Q: What does r2SCAN give for Sc6MgPt5 [Immm]?
A: The mean atomic volume is 18.2 Å³/atom.

Q: What does r2SCAN give for Sc2Fe3Cu [P63/mmc]?
A: The magnetization M is 0.93 Bohr magnetons per atom.